Computed values

| formula | symmetry | system | functional | change in volume [%] |
|---|---|---|---|---|
| AlBN2 | R3m | at 1.5 GPa | DFT-r2SCAN | -0.563 |
| rhombohedral LaGaO$_{3}$ | - | under 10 GPa pressure | DFT-r2SCAN | -4.670 |
| GaAl3N4 | P3m1 | at 10 GPa | DFT-r2SCAN | -4.308 |
| GaAlP$_{2}$ | R3m | under 4.5 GPa pressure | DFT-r2SCAN | -4.458 |
| Li2TlI3 | P-4m2 | at 2 GPa | DFT-r2SCAN | -8.925 |
| Ca4N2ClI | P-6m2 | at 4 GPa | DFT-HSE06 | -5.904 |
| ζ′-Au$_{5}$Sn | - | under 20 GPa pressure | DFT-r2SCAN | -10.48 |
| Sn$_{2}$Si$_{3}$C$_{4}$Ge | R3m | under 6 GPa pressure | DFT-r2SCAN | -3.798 |
| Mg$_{3}$Zn$_{2}$S$_{3}$Se$_{2}$ | R3m | under 1 GPa pressure | DFT-r2SCAN | -1.558 |
| ZnSiN$_{2}$ | I$\bar{4}$2d | under 3 GPa pressure | DFT-r2SCAN | -1.310 |
| InSbO3 | R3m | at 1.5 GPa | DFT-r2SCAN | -1.856 |
| Sc$_{2}$InAl$_{2}$N$_{5}$ | R$\bar{3}$m | under 8 GPa pressure | DFT-r2SCAN | -3.244 |
| Mg$_{3}$N$_{2}$ | R$\bar{3}$c | under 16 GPa pressure | DFT-r2SCAN | -9.951 |
| GaAl$_{2}$P$_{3}$ | P3m1 | under 2 GPa pressure | DFT-r2SCAN | -2.098 |
| AuZn$_{5}$ | P$\bar{6}$2m | under 10 GPa pressure | DFT-r2SCAN | -7.136 |
| Sn$_{7}$Ge$_{3}$PbSi | P3m1 | under 3 GPa pressure | DFT-r2SCAN | -5.303 |